First-principles data

Crystal & Symmetry & Theory & Heat of formation [eV/atom] \\
\hline
RbFeO6Cl & P312 & HSE06 & -0.32 \\